Relaxed structures from a DFT study of the aqueous cleavage of the In-As bond of In(OH)2(H2O)-AsH2 (a cluster model of InAs) by water; 2 further explicit waters, hydrolysis

They can include metastable forms and fragments. Learned potentials proposed many of the starting structures.

The reactants' complex (1 As, 12 H, 1 In and 6 O atoms, singlet), relaxed in B3LYP-D4 in a continuum of water:
20
pbc="F F F"
O -1.496 0.815 0.177
In -0.765 -0.922 -1.083
O 1.078 -0.114 -1.667
O -0.075 -2.02 0.56
As -2.651 -1.707 -2.674
O 0.424 1.657 1.737
O 2.243 1.816 -0.294
O 0.801 -0.85 2.757
H -0.775 1.195 0.783
H 1.051 0.123 -2.607
H -0.709 -2.719 0.781
H 1.726 -1.115 2.869
H -3.716 -1.108 -1.756
H -2.545 -0.427 -3.501
H 1.152 1.765 1.074
H -1.826 1.556 -0.357
H 1.832 1.074 -0.836
H 3.138 1.513 -0.081
H 0.625 0.797 2.187
H 0.486 -1.328 1.93

The products' complex (1 As, 12 H, 1 In and 6 O atoms, singlet), relaxed in B3LYP-D4 in a continuum of water:
20
pbc="F F F"
O -2.468 -0.905 -1.523
In -0.469 -0.532 -1.16
O 0.296 -1.884 0.204
O -0.799 1.107 0.306
As 3.118 0.477 -0.208
O 0.621 0.151 -2.744
O -3.48 0.963 0.132
O 0.363 -0.231 2.337
H -2.676 -0.78 -2.462
H 1.18 -2.169 -0.076
H -0.426 0.781 1.172
H -1.788 1.179 0.418
H 4.54 1.011 -0.071
H 3.39 -0.74 0.666
H 1.513 0.324 -2.396
H -3.274 0.227 -0.509
H 2.592 1.31 0.954
H -3.94 0.54 0.873
H 0.442 -0.94 1.64
H 1.265 0.109 2.446

An intermediate (1 As, 12 H, 1 In and 6 O atoms, singlet), relaxed in B3LYP-D4 in a continuum of water:
20
pbc="F F F"
O 1.072 0.251 1.69
In 0.454 0.275 -0.309
O -0.83 -1.255 -0.945
O -1.437 1.373 0.451
As 2.737 -1.086 -1.242
O 0.774 1.956 -1.481
O -1.15 0.621 3.062
O -3.189 -0.081 -1.06
H 1.676 -0.491 1.843
H -0.433 -1.731 -1.69
H -1.528 1.177 1.418
H -2.218 0.957 0.005
H 3.967 -0.29 -1.597
H 2.602 -1.897 -2.506
H 1.594 1.83 -1.981
H -1.023 1.343 3.695
H 3.37 -2.127 -0.353
H -0.24 0.433 2.683
H -2.36 -0.645 -1.104
H -3.839 -0.615 -0.58

The products' complex (1 As, 12 H, 1 In and 6 O atoms, singlet), relaxed in B3LYP-D4 in a continuum of water:
20
pbc="F F F"
O -2.251 1.835 1.255
In -0.572 0.83 0.61
O -0.775 -1.14 -0.051
O -0.328 0.077 2.782
As 1.834 -0.103 -2.679
O 1.332 1.621 0.672
O -0.144 -2.51 2.118
O -0.873 1.662 -1.572
H -2.579 2.402 0.541
H -0.211 -1.266 -0.83
H -0.281 -0.92 2.736
H -1.101 0.284 3.333
H 2.422 -0.544 -4.012
H 1.803 -1.51 -2.1
H 1.692 1.629 -0.229
H -0.884 -3.084 2.368
H 3.186 0.233 -2.066
H -0.388 -2.129 1.221
H -0.17 1.26 -2.129
H -1.711 1.371 -1.969
